Computed values

At the DFT (r2SCAN) level, an In atom (bonded to 5 O; 3.08 Å from the defect) at interstitial H (charge -1; as H on metal; nearest metals Zn at 1.8 Å, In at 1.9 Å, Ga at 2.9 Å, Zn at 2.9 Å and In at 3.1 Å) in amorphous In-Ga-Zn oxide (In:Ga:Zn = 1:4:1) (remark: such values missed their lab check, which had only other elements; a learned potential made the glass; usually not the lowest form at this charge) shows a quadrupole coupling C_Q of ¹¹⁵In of 311 MHz and a field-gradient asymmetry η of 0.58.

At the HSE06 on r2SCAN geometries level, an In atom (bonded to 6 O at 2.16 to 2.27 Å) in amorphous indium zinc oxide with an atomic In:Zn ratio of 1:2 (pristine, quenched model 3) (remark: such values missed their lab check, which had only other elements; a learned potential made the glass) shows a quadrupole coupling C_Q of ¹¹⁵In of 107 MHz.

At the HSE06 on r2SCAN geometries level, an In atom (bonded to 5 O; 3.53 Å from the defect) at an O vacancy holding two H (charge +2; as one H on metal and a hydroxyl; the missing O was bonded to 3 Ga; nearest metals Ga at 1.8 Å, Ga at 2.1 Å, Ga at 2.1 Å, Ga at 3.1 Å and Ga at 3.6 Å) in amorphous indium gallium oxide with an atomic In:Ga ratio of 1:5 (remark: such values missed their lab check, which had only other elements; a learned potential made the glass; the sign means little, as η is near 1) shows a quadrupole coupling C_Q of ¹¹⁵In of 286 MHz.

According to LAK on r2SCAN geometries, an In atom (bonded to 5 O; 3.88 Å from the defect) at an O vacancy (charge +2; the missing O was bonded to 1 In, 1 Ga and 1 Zn; nearest metals In at 2.1 Å, Ga at 2.1 Å, Zn at 2.4 Å, In at 3.2 Å and Ga at 3.3 Å) in amorphous In-Ga-Zn oxide (In:Ga:Zn = 3:1:1) (remark: such values missed their lab check, which had only other elements; a learned potential made the glass; the sign means little, as η is near 1) has a quadrupole coupling C_Q of ¹¹⁵In of -199 MHz.

According to DFT (r2SCAN), an In atom (bonded to 5 O; 3.67 Å from the defect) at an O vacancy (charge +2; the missing O was bonded to 1 In, 1 Ga and 1 Zn; nearest metals Ga at 1.8 Å, Zn at 2.1 Å, In at 2.4 Å, Zn at 3.3 Å and In at 3.4 Å) in amorphous In-Ga-Zn oxide (In:Ga:Zn = 5:1:3) (remark: such values missed their lab check, which had only other elements; a learned potential made the glass) has a quadrupole coupling C_Q of ¹¹⁵In of -231 MHz and a field-gradient asymmetry η of 0.65.

At the DFT (r2SCAN) level, an In atom (bonded to 6 O at 2.09 to 2.32 Å) in amorphous-phase In2O3 (pristine, quenched model 5) (remark: such values missed their lab check, which had only other elements; a learned potential made the glass) shows a quadrupole coupling C_Q of ¹¹⁵In of 82 MHz and a field-gradient asymmetry η of 0.50.

According to DFT (r2SCAN), an In atom (bonded to 5 O; 3.66 Å from the defect) at an O vacancy (charge +2; the missing O was bonded to 2 In and 1 Zn; nearest metals In at 2.4 Å, Zn at 2.5 Å, In at 2.6 Å, In at 3.3 Å and In at 3.6 Å) in amorphous In-Ga-Zn-O (In:Ga:Zn = 10:1:1) (remark: such values missed their lab check, which had only other elements; a learned potential made the glass; the structure isn't a minimum in HSE06; includes a lasting rearrangement of the glass) has a quadrupole coupling C_Q of ¹¹⁵In of 100 MHz and a field-gradient asymmetry η of 0.80.

At the HSE06 on r2SCAN geometries level, an In atom (bonded to 5 O; 3.81 Å from the defect) at an O vacancy with one H 3.6 Å away (charge -1; as H on metal; the missing O was bonded to 1 In and 2 Ga; the metals nearest to the vacant site are In at 1.5 Å, Ga at 1.7 Å, In at 2.5 Å, Ga at 3.0 Å and Ga at 3.3 Å) in amorphous In-Ga oxide (In:Ga = 1:2) (remark: such values missed their lab check, which had only other elements; a learned potential made the glass; metals trap two of the electrons, and in HSE06 such forms are almost never as stable as charge +1; the sign means little, as η is near 1) shows a quadrupole coupling C_Q of ¹¹⁵In of -186 MHz.

At the LAK on r2SCAN geometries level, an In atom (bonded to 5 O; 3.32 Å from the defect) at an O vacancy with one H 4.0 Å away (charge -1; as H on metal; the missing O was bonded to 2 In and 1 Ga; the metals nearest to the vacant site are Zn at 1.7 Å, In at 2.0 Å, In at 2.5 Å, Zn at 3.0 Å and Ga at 3.5 Å) in a-InGaZnO4 (cooling rate 270 K/ps) (remark: such values missed their lab check, which had only other elements; a learned potential made the glass; it may ionize in a larger cell; metals trap two of the electrons, and in HSE06 such forms are almost never as stable as charge +1) shows a quadrupole coupling C_Q of ¹¹⁵In of 217 MHz.

According to DFT (r2SCAN), an In atom (bonded to 5 O; 3.45 Å from the defect) at an O vacancy with one H 2.9 Å away (charge -1; as H on metal; the missing O was bonded to 2 In, 1 Ga and 1 Zn; the metals nearest to the vacant site are Ga at 1.6 Å, In at 1.9 Å, Zn at 2.3 Å, In at 2.3 Å and Zn at 3.0 Å) in amorphous In-Ga-Zn-O (In:Ga:Zn = 2:1:1) (remark: such values missed their lab check, which had only other elements; a learned potential made the glass; it may ionize in a larger cell; metals trap two of the electrons, and in HSE06 such forms are almost never as stable as charge +1) has a quadrupole coupling C_Q of ¹¹⁵In of 252 MHz and a field-gradient asymmetry η of 0.51.

At the DFT (r2SCAN) level, an In atom (bonded to 6 O; 3.80 Å from the defect) at an O vacancy holding one H (charge +1; as H on metal; the missing O was bonded to 1 In, 1 Ga and 1 Zn; nearest metals Ga at 1.7 Å, In at 2.0 Å, Zn at 3.2 Å, Ga at 3.2 Å and In at 3.7 Å) in amorphous In-Ga-Zn-O (In:Ga:Zn = 3:2:1) (remark: such values missed their lab check, which had only other elements; a learned potential made the glass; includes a lasting rearrangement of the glass) shows a quadrupole coupling C_Q of ¹¹⁵In of 113 MHz and a field-gradient asymmetry η of 0.74.

According to LAK on r2SCAN geometries, an In atom (bonded to 6 O; 2.61 Å from the defect) at interstitial H (charge -1; as a hydroxyl; nearest metals Ga at 2.4 Å, Ga at 2.5 Å, In at 2.6 Å, In at 2.7 Å and Zn at 3.2 Å) in amorphous In-Ga-Zn-O (In:Ga:Zn = 3:1:2) (remark: such values missed their lab check, which had only other elements; a learned potential made the glass; it may ionize in a larger cell; metals trap two of the electrons, and in HSE06 such forms are almost never as stable as charge +1) has a quadrupole coupling C_Q of ¹¹⁵In of -219 MHz.

According to DFT (r2SCAN), an In atom (bonded to 6 O at 2.10 to 2.27 Å) in amorphous In-Ga oxide (In:Ga = 3:1) (defect-free, quenched sample 6) (remark: such values missed their lab check, which had only other elements; a learned potential made the glass) has a quadrupole coupling C_Q of ¹¹⁵In of 189 MHz and a field-gradient asymmetry η of 0.57.

At the LAK on r2SCAN geometries level, an In atom (bonded to 5 O; to 6 O without the defect; 2.39 Å from the defect) at an O vacancy (charge 0; the missing O was bonded to 3 In and 1 Zn; nearest metals In at 1.2 Å, In at 2.2 Å, In at 2.4 Å, Zn at 2.6 Å and In at 3.6 Å) in amorphous In-Zn oxide (In:Zn = 2:1) (remark: such values missed their lab check, which had only other elements; a learned potential made the glass; it may ionize in a larger cell) shows a quadrupole coupling C_Q of ¹¹⁵In of 254 MHz.

According to DFT (r2SCAN), an In atom (bonded to 6 O at 2.07 to 2.41 Å) in amorphous In-Ga-Zn-O (In:Ga:Zn = 4:1:1) (pristine, quenched model 6) (remark: such values missed their lab check, which had only other elements; a learned potential made the glass; the sign means little, as η is near 1) has a quadrupole coupling C_Q of ¹¹⁵In of -256 MHz and a field-gradient asymmetry η of 0.92.

According to DFT (r2SCAN), an In atom (bonded to 5 O at 2.04 to 2.24 Å) in amorphous indium gallium oxide with an atomic In:Ga ratio of 2:1 (pristine, quenched model 3) (remark: such values missed their lab check, which had only other elements; a learned potential made the glass) has a quadrupole coupling C_Q of ¹¹⁵In of -163 MHz and a field-gradient asymmetry η of 0.49.

According to DFT (r2SCAN), an In atom (bonded to 5 O; 2.91 Å from the defect) at interstitial H (charge -1; as a hydroxyl; nearest metals Ga at 2.3 Å, Zn at 2.5 Å, Zn at 2.8 Å, Ga at 2.9 Å and In at 2.9 Å) in amorphous In-Ga-Zn-O (In:Ga:Zn = 2:3:1) (remark: such values missed their lab check, which had only other elements; a learned potential made the glass; it may ionize in a larger cell; metals trap two of the electrons, and in HSE06 such forms are almost never as stable as charge +1) has a quadrupole coupling C_Q of ¹¹⁵In of 129 MHz and a field-gradient asymmetry η of 0.18.

According to DFT (r2SCAN), an In atom (bonded to 5 O at 2.08 to 2.19 Å) in amorphous In-Ga-Zn-O (In:Ga:Zn = 1:2:1) (pristine, quenched model 5) (remark: such values missed their lab check, which had only other elements; a learned potential made the glass) has a quadrupole coupling C_Q of ¹¹⁵In of 274 MHz and a field-gradient asymmetry η of 0.84.

At the DFT (r2SCAN) level, an In atom (with a share of the trapped electrons; neighbours O at 2.12, 2.19 and 2.23 Å; nearest metal Zn at 2.57 Å; 3.89 Å from the defect) at an O vacancy holding one H (charge -1; as H on metal; the missing O was bonded to 1 In and 3 Zn; nearest metals Zn at 1.7 Å, Zn at 1.9 Å, Zn at 2.0 Å, In at 2.4 Å and Zn at 3.6 Å) in amorphous In-Ga-Zn oxide (In:Ga:Zn = 1:1:4) (remark: such values missed their lab check, which had only other elements; a learned potential made the glass; it may ionize in a larger cell; metals trap two of the electrons, and in HSE06 such forms are almost never as stable as charge +1; includes a lasting rearrangement of the glass; the sign means little, as η is near 1) shows a quadrupole coupling C_Q of ¹¹⁵In of 222 MHz and a field-gradient asymmetry η of 0.97.

At the DFT (r2SCAN) level, an In atom (bonded to 6 O at 2.14 to 2.32 Å) in amorphous In-Ga-Zn-O (In:Ga:Zn = 5:1:6) (pristine, quenched model 5) (remark: such values missed their lab check, which had only other elements; a learned potential made the glass) shows a quadrupole coupling C_Q of ¹¹⁵In of 162 MHz and a field-gradient asymmetry η of 0.68.

According to LAK on r2SCAN geometries, an In atom (neighbours O at 2.09, 2.11, 2.22, 2.25, 2.27 and 2.47 Å; nearest metal Zn at 3.12 Å; 3.2 Å from the defect) at interstitial H (charge +1; as a hydroxyl; nearest metals In at 2.6 Å, Zn at 2.6 Å, In at 2.6 Å, In at 2.7 Å and In at 3.2 Å) in amorphous indium zinc oxide with an atomic In:Zn ratio of 1:1 (remark: such values missed their lab check, which had only other elements; a learned potential made the glass) has a quadrupole coupling C_Q of ¹¹⁵In of 296 MHz and a field-gradient asymmetry η of 0.87.

At the HSE06 on r2SCAN geometries level, an In atom (bonded to 4 O at 2.04 to 2.11 Å) in amorphous In-Ga oxide (In:Ga = 1:1) (defect-free, quenched sample 7) (remark: such values missed their lab check, which had only other elements; a learned potential made the glass) shows a quadrupole coupling C_Q of ¹¹⁵In of -344 MHz.

At the DFT (r2SCAN) level, an In atom (bonded to 6 O; to 5 O without the defect; 2.77 Å from the defect) at interstitial H (charge -1; as a hydroxyl; nearest metals Zn at 2.6 Å, In at 2.6 Å, In at 2.7 Å, In at 2.8 Å and In at 2.8 Å) in amorphous indium zinc oxide with an atomic In:Zn ratio of 5:1 (remark: such values missed their lab check, which had only other elements; a learned potential made the glass; it may ionize in a larger cell; metals trap two of the electrons, and in HSE06 such forms are almost never as stable as charge +1; includes a lasting rearrangement of the glass) shows a quadrupole coupling C_Q of ¹¹⁵In of 207 MHz and a field-gradient asymmetry η of 0.10.

At the LAK on r2SCAN geometries level, an In atom (bonded to 4 O; 3.77 Å from the defect) at an O vacancy with one H 2.2 Å away (charge -1; as H on metal; the missing O was bonded to 1 In and 3 Zn; the metals nearest to the vacant site are Zn at 1.5 Å, In at 1.9 Å, Zn at 2.4 Å, Zn at 2.5 Å and Zn at 3.7 Å) in amorphous In-Ga-Zn-O (In:Ga:Zn = 2:1:2) (remark: such values missed their lab check, which had only other elements; a learned potential made the glass; metals trap two of the electrons, and in HSE06 such forms are almost never as stable as charge +1) shows a quadrupole coupling C_Q of ¹¹⁵In of -241 MHz.

According to HSE06 on r2SCAN geometries, an In atom (bonded to 5 O; 2.80 Å from the defect) at an O vacancy holding two H (charge 0; as two H on metals; the missing O was bonded to 4 In; nearest metals In at 2.2 Å, In at 2.3 Å, In at 2.4 Å, In at 2.8 Å and Zn at 3.0 Å) in amorphous In-Ga-Zn-O (In:Ga:Zn = 2:1:3) (remark: such values missed their lab check, which had only other elements; a learned potential made the glass; the sign means little, as η is near 1) has a quadrupole coupling C_Q of ¹¹⁵In of -369 MHz.

According to LAK on r2SCAN geometries, an In atom (bonded to 6 O; to 5 O without the defect; 2.98 Å from the defect) at interstitial H (charge -1; as a hydroxyl; nearest metals Zn at 2.3 Å, Zn at 2.4 Å, Ga at 2.6 Å, Zn at 2.6 Å and In at 3.0 Å) in amorphous In-Ga-Zn-O (In:Ga:Zn = 1:3:6) (remark: such values missed their lab check, which had only other elements; a learned potential made the glass; metals trap two of the electrons, and in HSE06 such forms are almost never as stable as charge +1; includes a lasting rearrangement of the glass; the sign means little, as η is near 1) has a quadrupole coupling C_Q of ¹¹⁵In of 255 MHz.